Calculated properties

We ran r²SCAN+U on tetragonal CrSnAsO6 (P42nm, tetragonal) (temp. 300 K) and found that its frequency below which heat is carried in 100 nm grains (50%) is 128 cm-1 and its frequency below which heat is carried in 100 nm grains (90%) is 281 cm-1. When rhombohedral zinc indium aluminum oxide Zn3InAlO6 (R3m, rhombohedral) (temp. 300 K) is calculated with r2SCAN meta-GGA, the frequency below which heat is carried in 100 nm grains (50%) is 105 cm-1 and the frequency below which heat is carried in 100 nm grains (90%) is 273 cm-1. We ran r2SCAN meta-GGA on monoclinic calcium gallium ruthenium oxide Ca2GaRuO6 (P21/c, monoclinic) (temp. 600 K) and found that its frequency below which heat is carried in 100 nm grains (50%) is 96 cm-1 and its frequency below which heat is carried in 100 nm grains (90%) is 240 cm-1. We ran r2SCAN meta-GGA on trigonal barium tetragermanate (BaGe4O9) (P321, trigonal) (temp. 300 K) and found that its frequency below which heat is carried in 100 nm grains (50%) is 77 cm-1 and its frequency below which heat is carried in 100 nm grains (90%) is 299 cm-1. We ran r2SCAN meta-GGA on monoclinic barium platinum phosphide BaPt2P3 (P21/c, monoclinic) (temp. 600 K) and found that its frequency below which heat is carried in 100 nm grains (50%) is 72 cm-1 and its frequency below which heat is carried in 100 nm grains (90%) is 190 cm-1. We ran r²SCAN+rVV10 on orthorhombic ordered Mg0.5Hg0.5Se (Pmn21, orthorhombic) (temp. 300 K) and found that its frequency below which heat is carried in 100 nm grains (50%) is 72 cm-1 and its frequency below which heat is carried in 100 nm grains (90%) is 97 cm-1. When Sr3Ga4O9 (P-1) (at 600 K) is calculated with r2SCAN meta-GGA, the frequency below which heat is carried in 100 nm grains (50%) is 46 cm-1 and the frequency below which heat is carried in 100 nm grains (90%) is 208 cm-1. When Li5TcO6 (C2/m) (at 300 K) is calculated with r2SCAN meta-GGA, the frequency below which heat is carried in 100 nm grains (50%) is 108 cm-1 and the frequency below which heat is carried in 100 nm grains (90%) is 346 cm-1. We ran r2SCAN meta-GGA on cubic zirconium(IV) nitride (Zr3N4) (Fd-3m, cubic) (temp. 600 K) and found that its frequency below which heat is carried in 100 nm grains (50%) is 95 cm-1 and its frequency below which heat is carried in 100 nm grains (90%) is 298 cm-1. When BaAgBiS3 (P21/m) (at 300 K) is calculated with r²SCAN+rVV10, the frequency below which heat is carried in 100 nm grains (50%) is 35 cm-1 and the frequency below which heat is carried in 100 nm grains (90%) is 111 cm-1. We ran r²SCAN+rVV10 on orthorhombic calcium gallium telluride CaGa2Te4 (Cccm, orthorhombic) (temp. 300 K) and found that its frequency below which heat is carried in 100 nm grains (50%) is 40 cm-1 and its frequency below which heat is carried in 100 nm grains (90%) is 109 cm-1. We ran r2SCAN meta-GGA on tetragonal Cu2FeSiSe4 (I-42m, tetragonal) (temp. 600 K) and found that its frequency below which heat is carried in 100 nm grains (50%) is 43 cm-1 and its frequency below which heat is carried in 100 nm grains (90%) is 103 cm-1.